Computed values

We ran PBEsol on r²SCAN geometries on Cu incorporated on the B sublattice in ZrB2 (P6/mmm, hexagonal) (chemical-potential range limited by precipitation of the pure elements or by vacancies forming spontaneously, without other compounds as competing phases) (remark: not checked against measurements; may not be converged with the cell's size) and found that its heat of solution of bulk copper at the Zr-rich limit is 0.89 eV and its heat of solution of bulk copper at the B-rich limit is 2.51 eV.